DFT results

C15 Co2Ta (space group No. 227) | SevenNet-l3i5 (machine-learned potential) | longitudinal acoustic velocity (polycrystalline average): 5.299 km/s | aggregate shear-wave velocity VS: 2.457 km/s | Debye temperature derived from elastic moduli: 353.4 K
Ba2WO5 (space group Pnma), +1% biaxial strain in the (001) plane | HSE06 | longest Ba bond length in the first coordination shell: 3.072 angstrom | strain perpendicular to the (001) plane: -0.744 %
Ag3Cd (space group No. 63) | HSE06 (remark: doubtful: it includes the strain energy of another functional's geometry) | energy relative to the Pm-3m phase: 9.70 meV/atom
HgAgCr4Se8 (space group No. 216) | HSE06 | volume per atom: 22.3 Å^3/atom
MoSrS4 (space group No. 141), +3% biaxial strain in the (001) plane | PET-OMat-S+D3(BJ) (machine-learned potential) | strain energy: 8.484 meV/atom | average of the two in-plane principal stresses (tension taken as positive): 1.491 GPa
GeSiO4 (space group I41md), +3% biaxial strain in the (001) plane | PET-OMAD-S (machine-learned potential) | volume per atom: 9.0 Å^3/atom
CdAg2SiSeTe3 (space group No. 1), P1 order with 42% unlike pairs | r2SCAN | electron effective mass m*: 0.10 m0
Sn2NbS6 (space group No. 148) | MS-B86bl | density of states N(E) averaged over approximately EF ± 0.2 eV: 0.256 states/eV per atom
rock-salt YP (space group Fm-3m) | PET-MAD-S 1.6 (machine-learned potential) | longitudinal acoustic velocity (polycrystalline average): 6.094 km/s | aggregate shear-wave velocity VS: 3.717 km/s | Debye temperature derived from elastic moduli: 429.7 K
ordered Cu2CdGeSe0.5S0.5Te3 (space group No. 8), +3% biaxial strain in the (001) plane | PBEsol | volume per atom: 26.9 Å^3/atom
Sn3Br4I2 (space group No. 164), +2% biaxial strain in the (0001) plane, other dimensions held | r2SCAN | electron effective mass m*: 0.59 m0
La5Ag4Cd (space group P4/mmm), +2% biaxial strain in the (001) plane | PBEsol | density of states N(E) averaged over approximately EF ± 0.2 eV: 1.117 states/eV per atom | average of the two in-plane principal stresses (tension taken as positive): 0.570 GPa